Computed values

CsTl(NO3)2 (Pmm2) (gap: HSE06, wavelength: 589, thickness: 500) was studied in r2SCAN with independent particles and HSE06's gap, where absorption reaches 1 per μm (remark: by direct transitions alone, 0.86 eV above the indirect gap), where its photon energy at which absorption reaches 1 per μm equals 5.70 eV. the zinc titanium niobium oxide ZnTi3Nb2O12 (Cmmm) was studied in r2SCAN with independent particles and HSE06's gap, where absorption reaches 1 per μm (remark: 0.50 eV above the gap), where its photon energy at which absorption reaches 1 per μm equals 3.91 eV.